Computed values

According to transition-state theory on optB88-vdW//r²SCAN+rVV10, bis(acetylacetonato)dicarbonylruthenium adsorbed on bare C54-TiSi2(001) (1.57 nm² cell, gas at 10 Pa) (remark: not checked against measurements; a lower, reacted state exists; includes a rearrangement of the surface; the adsorbed molecule has a nearly broken bond; the slab has a lower form) has a log10(θ) at adsorption-desorption equilibrium for the intact molecule, 250 °C, reactions ignored of 0.0.
According to r²SCAN (VASP), Ge substituting for Al at an intrinsic stacking fault (ISF) on (111) in aluminum nitride [No. 216] (charge state +1) has a QTAIM charge of Ge in the site adjacent to the fault plane of 2.0 e, a closest germanium–nitrogen contact at the position nearest the plane of the fault of 1.869 Å, a distance of the Ge atom from its nominal position when occupying the site nearest the fault plane of 0.00 Å, a germanium Bader net charge away from the fault (bulk-like site) of 2.0 e, a distance from Ge to its nearest N neighbor in the bulk-like region far from the fault of 1.879 Å and a Ge off-site displacement (far from the fault plane) of 0.00 Å.
At the HSE06 level, Fe_Ti in rutile titania (charge 0, spin 2, about D2h symmetry, nucleus: O with 2 Ti at 1.88 to 1.89 Å and 1 Fe at 2.05 Å, 2.05 Å from the atom with the most spin, mean of 2 alike) shows a smallest-magnitude principal value of the ¹⁷O hyperfine tensor of -14.3 MHz, an oxygen-17 hyperfine interaction tensor eigenvalue with the middle absolute value of -15.3 MHz, an oxygen-17 hyperfine interaction tensor eigenvalue farthest from zero of -23.0 MHz and a core-polarisation term of the isotropic ¹⁷O HFCC of 2.29 MHz.
At the DD-RSH-CAM level, B_O in A-lanthanum(III) oxide (substitutional site 1a, first coordination shell 6 × La and 6 × O, average site-to-neighbour distance 2.94 Å) (remark: r2SCAN misplaces the host's 4f levels; the host's gap may be too wide) shows a (2-/3-) thermodynamic transition level above the valence band edge of 5.42 eV and a (2-/3-) thermodynamic transition level below the conduction band edge of 0.86 eV.